Formula, Symmetry, Case, Method, Remark, Result
Ca3Mg2Cu2As4, P-3m1, on the lattice of Sr3Mg2Cu2As4, DFT (r2SCAN), -, softest optical mode frequency at q = 0 (negative if unstable) 49.62 1/cm
Mg3Hf2ZrO9, Cmmm, -, hybrid DFT (HSE06), -, calculated smallest direct gap 2.425 eV
Cu2MgSiTe4, "I-42m, no. 121", -, DFT (r2SCAN), -, E_f -0.3 eV per atom
FrK2F3, P-3m1, -1.2% uniaxial strain along [0001], PET-MAD-S 1.6 (machine-learned potential), without LO-TO splitting, highest phonon wavenumber at q = 0 (without LO–TO splitting) 248 1/cm
MnTi2B6, "R-3m, no. 166", -, hybrid DFT (HSE06), -, total magnetic moment per atom 0.4 μ_B/atom
Cd4SSe3, R3m, -, TASK, -, calculated smallest direct gap 2.021 eV
Ga3PAs2, "I-4m2, no. 119", -1.2% biaxial strain in the (001) plane, PBE0, -, calculated smallest direct gap 2.499 eV
EuB2, "I4/mmm, no. 139", -, PBEsol+U, not the ground state, total magnetic moment per atom 2.2 μ_B/atom